Calculated properties

Formula & Symmetry & Case & Functional & Remark & Result \\
\hline
an SnS-type monolayer of GeSe & - & at -2% biaxial strain, relaxed from a polar start & r2SCAN+rVV10 & not checked against measurements & valence band maximum relative to the vacuum above (at 0.80 of the way from Γ to X) -4.666 eV; CBM energy at 0.80 of the distance from Γ to Y, referenced to the top-surface vacuum level -3.445 eV \\
gaseous BH(OiPr) & - & name: hydrido(isopropoxo)boron & PBE0-D3(BJ)//ωB97X-D3(BJ) & not checked against measurements & VIE 7.81 eV; adiabatic IP 6.11 eV; adiabatic electron affinity EA_ad -0.02 eV; vertical electron detachment energy of the anion 0.27 eV \\
Si & - & H–Au defect pair ($\mathrm{H_{i}}$–$\mathrm{Au_{Si}}$), charge -1, spin 1/2, about C1 symmetry, nucleus: Si with 3 Si at 2.32 to 2.34 Å, 1 H at 2.40 Å and 1 Au at 2.41 Å, 4.08 Å from the atom with the most spin & HSE06 hybrid DFT & rough, as it's sensitive to the k-mesh; the isotropic part lacks core polarization & ²⁹Si A-tensor principal component of least magnitude 23.9 MHz; ²⁹Si A-tensor principal component of second-largest magnitude 25.6 MHz; largest-magnitude principal value of the ²⁹Si hyperfine tensor 29.0 MHz \\
EtNH2 adsorbed on TiN(111), with a full layer of NH in the places of the next N & - & coverage 1.08 per nm², intact & rev-vdW-DF2 & not checked against measurements; an idealized termination & adsorbate binding energy E$_b$ (more negative = stronger binding) -0.34 eV \\
Ta & Im-3m & off-center F on Ta's site & r2SCAN + defect scattering theory & - & dilute-limit defect resistivity per at.% 6.90 μΩ cm per at.% \\
aqueous Si-Si cleavage reaction between HF and the Si(SiH$_3$)F$_2$-SiH$_3$ cluster model of silicon & - & 2 further explicit waters, etchant at 1 mol/L, associative path & ωB97M-V/SMD//B3LYP-D4 & this method missed its lab check & gas-phase electronic contribution to ΔG‡ at 25 °C 108.2 kJ/mol; continuum solvation component of the Gibbs free energy barrier at 25 °C -72.3 kJ/mol; zero-point energy contribution to the Gibbs free energy of activation at 25 °C 3.5 kJ/mol; thermal contribution to the activation enthalpy (excluding zero-point energy) at 25 °C -0.6 kJ/mol; entropic barrier −TΔS‡ at 25 °C 50.4 kJ/mol \\
a-InGaZnO (In:Ga:Zn = 2:1:1) & - & O atom (neighbours Ga at 1.87 Å (which has 4 O), Ga at 1.99 Å (4 O), Zn at 2.06 Å (4 O), Zn at 2.12 Å (4 O); 2.55 Å from the defect) at an O vacancy holding one H (charge +1; as H on metal; the missing O was bonded to 2 In, 1 Ga and 1 Zn; nearest metals In at 2.1 Å, Zn at 2.2 Å, In at 2.2 Å, Ga at 2.5 Å and Zn at 3.0 Å) & HSE06 on r2SCAN geometries & such values missed their lab check; a learned potential made the glass & ¹⁷O quadrupole coupling C_Q (eQV_zz/h) -3.07 MHz; electric field gradient asymmetry parameter 0.57 \\
a-InGaZnO (In:Ga:Zn = 1:2:1) & - & In atom (neighbours O at 2.16, 2.29, 2.32, 2.39 and 2.52 Å; nearest metal Ga at 3.06 Å; 2.62 Å from the defect) with the most spin in its sphere at an O vacancy (charge +1; the missing O was bonded to 1 In, 1 Ga and 1 Zn; nearest metals Ga at 1.9 Å, Zn at 2.0 Å, In at 2.6 Å, In at 3.1 Å and Ga at 3.4 Å) & LAK on r2SCAN geometries & not checked against measurements; a learned potential made the glass; the isotropic part lacks core polarization; this form is never the stable one in HSE06 & ¹¹⁵In Fermi contact hyperfine coupling 7212 MHz; principal ¹¹⁵In hyperfine coupling constant of least magnitude 7141 MHz; second-strongest principal hyperfine coupling to the indium-115 nucleus 7141 MHz; ¹¹⁵In hyperfine interaction along the principal axis of strongest coupling 7355 MHz \\